Simulation summary

CICl3 in R3m was studied in r2SCAN+D4, where its electric field gradient V<sub>zz</sub> at the Cl site equals 40.50 10²¹ V/m², its chlorine quadrupole asymmetry parameter equals 0.02, its ³⁵Cl NQR frequency equals 40.01 MHz and its C<sub>Q</sub>(³⁵Cl) equals 80.02 MHz.